Compound; System; Functional; Remark; Result
isolated neutral Ga–Rb atom pair; lowest state found, referenced to the free atoms; scalar-relativistic PBE0; not checked against measurements; "interaction energy (2 Å apart) 3.681 eV; interaction energy (2.2 Å apart) 1.756 eV; interaction energy (2.4 Å apart) 0.706 eV; interaction energy (2.6 Å apart) 0.159 eV; interaction energy (2.8 Å apart) -0.117 eV"
an isolated pair of neutral Be and Cr atoms; lowest electronic state found, relative to the separate atoms; scalar-relativistic r²SCAN; not checked against measurements; interaction energy (2.2 Å apart) -0.810 eV
an isolated pair of neutral N and Rh atoms; lowest electronic state found, relative to the separate atoms; scalar-relativistic MP2; not checked against measurements; "interaction energy (0.45 Å apart) 866.0 eV; interaction energy (0.5 Å apart) 643.8 eV; interaction energy (0.6 Å apart) 356.0 eV; interaction energy (0.7 Å apart) 191.8 eV; interaction energy (0.8 Å apart) 103.0 eV; interaction energy (0.9 Å apart) 54.96 eV"
an isolated pair of neutral O and Se atoms; lowest electronic state found, relative to the separate atoms; scalar-relativistic ωB97M-V; not checked against measurements; "interaction energy (1 Å apart) 34.50 eV; interaction energy (1.1 Å apart) 16.61 eV; interaction energy (1.2 Å apart) 6.300 eV; interaction energy (1.3 Å apart) 0.530 eV; interaction energy (1.4 Å apart) -2.525 eV; interaction energy (1.5 Å apart) -3.962 eV"
isolated neutral Cs–Os atom pair; lowest state found, referenced to the free atoms; scalar-relativistic r²SCAN; not checked against measurements; "interaction energy (0.4 Å apart) 8794.0 eV; interaction energy (0.45 Å apart) 6108.9 eV; interaction energy (0.5 Å apart) 4398.0 eV; interaction energy (0.6 Å apart) 2441.5 eV; interaction energy (0.7 Å apart) 1408.2 eV; interaction energy (0.8 Å apart) 838.8 eV"
isolated neutral Ti–Re atom pair; lowest state found, referenced to the free atoms; scalar-relativistic Hartree-Fock; "not checked against measurements; lacks spin-orbit coupling, which matters here"; "interaction energy (1 Å apart) 133.8 eV; interaction energy (1.1 Å apart) 81.76 eV; interaction energy (1.2 Å apart) 50.26 eV; interaction energy (1.3 Å apart) 31.05 eV; interaction energy (1.4 Å apart) 19.65 eV; interaction energy (1.5 Å apart) 13.26 eV"
neutral Sc atom interacting with a second neutral Sc atom in vacuum; lowest state found, referenced to the free atoms; scalar-relativistic PBE0; not checked against measurements; "interaction energy (0.2 Å apart) 8479.9 eV; interaction energy (0.25 Å apart) 5373.5 eV; interaction energy (0.3 Å apart) 3530.3 eV; interaction energy (0.35 Å apart) 2408.6 eV; interaction energy (0.4 Å apart) 1686.6 eV; interaction energy (0.45 Å apart) 1216.1 eV"
an isolated pair of neutral Mn and Br atoms; lowest electronic state found, relative to the separate atoms; scalar-relativistic LDA; not checked against measurements; "interaction energy (0.6 Å apart) 800.4 eV; interaction energy (0.7 Å apart) 477.4 eV; interaction energy (0.8 Å apart) 288.5 eV; interaction energy (0.9 Å apart) 175.0 eV; interaction energy (1 Å apart) 107.0 eV; interaction energy (1.1 Å apart) 67.53 eV"
an isolated pair of neutral Al and Zn atoms; lowest electronic state found, relative to the separate atoms; scalar-relativistic ωB97M-V; not checked against measurements; "interaction energy (0.5 Å apart) 769.6 eV; interaction energy (0.6 Å apart) 450.0 eV; interaction energy (0.7 Å apart) 270.4 eV; interaction energy (0.8 Å apart) 159.1 eV; interaction energy (0.9 Å apart) 96.02 eV; interaction energy (1 Å apart) 60.32 eV"
neutral Ga atom interacting with a second neutral Ga atom in vacuum; lowest state found, referenced to the free atoms; scalar-relativistic ωB97M-V; not checked against measurements; "interaction energy (1.2 Å apart) 40.01 eV; interaction energy (1.3 Å apart) 25.59 eV; interaction energy (1.4 Å apart) 16.41 eV; interaction energy (1.5 Å apart) 10.40 eV; interaction energy (1.6 Å apart) 6.418 eV; interaction energy (1.8 Å apart) 1.952 eV"
isolated neutral S–Ni atom pair; lowest state found, referenced to the free atoms; scalar-relativistic ωB97M-V; not checked against measurements; "interaction energy (0.5 Å apart) 857.6 eV; interaction energy (0.6 Å apart) 492.6 eV; interaction energy (0.7 Å apart) 273.5 eV; interaction energy (0.8 Å apart) 152.9 eV; interaction energy (0.9 Å apart) 88.85 eV; interaction energy (1 Å apart) 53.80 eV"
isolated neutral Ga–Cd atom pair; lowest state found, referenced to the free atoms; scalar-relativistic ωB97M-V; not checked against measurements; "interaction energy (2.2 Å apart) 0.829 eV; interaction energy (2.4 Å apart) 0.162 eV; interaction energy (2.6 Å apart) -0.118 eV"
an isolated pair of neutral Zr and Cd atoms; lowest electronic state found, relative to the separate atoms; scalar-relativistic MP2; not checked against measurements; "interaction energy (0.45 Å apart) 3806.1 eV; interaction energy (0.5 Å apart) 2786.3 eV; interaction energy (0.6 Å apart) 1602.0 eV; interaction energy (0.7 Å apart) 956.5 eV; interaction energy (0.8 Å apart) 567.9 eV; interaction energy (0.9 Å apart) 343.3 eV"
isolated neutral Re–Pb atom pair; lowest state found, referenced to the free atoms; scalar-relativistic CCSD(T); "not checked against measurements; lacks spin-orbit coupling, which matters here"; "interaction energy (1.2 Å apart) 151.7 eV; interaction energy (1.3 Å apart) 100.5 eV; interaction energy (1.4 Å apart) 67.02 eV; interaction energy (1.6 Å apart) 29.55 eV; interaction energy (1.8 Å apart) 11.73 eV; interaction energy (2 Å apart) 3.630 eV"
an isolated pair of neutral V and Se atoms; lowest electronic state found, relative to the separate atoms; scalar-relativistic MP2; "not checked against measurements; less sure, as one determinant describes the pair poorly"; interaction energy (1.2 Å apart) 43.52 eV
isolated neutral Na–Br atom pair; lowest state found, referenced to the free atoms; scalar-relativistic r²SCAN; not checked against measurements; "interaction energy (1.8 Å apart) 0.086 eV; interaction energy (2 Å apart) -2.337 eV"
isolated neutral Rb–Ag atom pair; lowest state found, referenced to the free atoms; scalar-relativistic LDA; not checked against measurements; "interaction energy (0.7 Å apart) 860.5 eV; interaction energy (0.8 Å apart) 524.6 eV; interaction energy (0.9 Å apart) 318.2 eV; interaction energy (1 Å apart) 195.8 eV; interaction energy (1.1 Å apart) 123.3 eV; interaction energy (1.2 Å apart) 79.24 eV"
neutral Ag atom interacting with a second neutral Ag atom in vacuum; lowest state found, referenced to the free atoms; scalar-relativistic PBE0; not checked against measurements; "interaction energy (1.4 Å apart) 44.27 eV; interaction energy (1.5 Å apart) 28.34 eV; interaction energy (1.6 Å apart) 17.72 eV; interaction energy (1.8 Å apart) 6.125 eV; interaction energy (2 Å apart) 1.220 eV; interaction energy (2.2 Å apart) -0.750 eV"
isolated neutral Co–Re atom pair; lowest state found, referenced to the free atoms; scalar-relativistic r²SCAN; not checked against measurements; "interaction energy (0.3 Å apart) 11009.0 eV; interaction energy (0.35 Å apart) 7266.2 eV; interaction energy (0.4 Å apart) 4898.7 eV; interaction energy (0.45 Å apart) 3413.0 eV; interaction energy (0.5 Å apart) 2444.7 eV; interaction energy (0.6 Å apart) 1310.4 eV"
an isolated pair of neutral O and Ge atoms; lowest electronic state found, relative to the separate atoms; scalar-relativistic CCSD(T); not checked against measurements; "interaction energy (0.15 Å apart) 8666.2 eV; interaction energy (0.2 Å apart) 4934.6 eV; interaction energy (0.25 Å apart) 3122.7 eV; interaction energy (0.3 Å apart) 2115.2 eV; interaction energy (0.35 Å apart) 1431.9 eV; interaction energy (0.4 Å apart) 988.6 eV"
isolated neutral Ne–W atom pair; lowest state found, referenced to the free atoms; scalar-relativistic PBE0; "not checked against measurements; lacks spin-orbit coupling, which matters here"; "interaction energy (1.4 Å apart) 13.87 eV; interaction energy (1.5 Å apart) 8.914 eV; interaction energy (1.6 Å apart) 5.843 eV; interaction energy (1.8 Å apart) 2.831 eV; interaction energy (2 Å apart) 1.680 eV; interaction energy (2.2 Å apart) 0.889 eV"
isolated neutral Al–Kr atom pair; lowest state found, referenced to the free atoms; scalar-relativistic MP2; not checked against measurements; "interaction energy (0.6 Å apart) 563.1 eV; interaction energy (0.7 Å apart) 332.9 eV; interaction energy (0.8 Å apart) 210.4 eV; interaction energy (0.9 Å apart) 140.8 eV; interaction energy (1 Å apart) 97.88 eV; interaction energy (1.1 Å apart) 68.95 eV"
isolated neutral Ti–Mn atom pair; lowest state found, referenced to the free atoms; scalar-relativistic MP2; "not checked against measurements; far from CCSD(T), as second order isn't enough"; "interaction energy (1 Å apart) 45.36 eV; interaction energy (1.1 Å apart) 21.53 eV; interaction energy (1.2 Å apart) 6.611 eV"
an isolated pair of neutral Na and Bi atoms; lowest electronic state found, relative to the separate atoms; scalar-relativistic PBE0; not checked against measurements; "interaction energy (0.6 Å apart) 783.8 eV; interaction energy (0.7 Å apart) 470.3 eV; interaction energy (0.8 Å apart) 297.0 eV"